{"compound": "HfZrTi2O8", "space_group": "C222, orthorhombic", "method": "PBEsol+U", "remark": "doubtful: it includes the strain energy of another functional's geometry", "enthalpy of mixing ΔH_mix from the C222 end members HfTi3O8 and HfZr3O8 [meV atom⁻¹]": 9.022}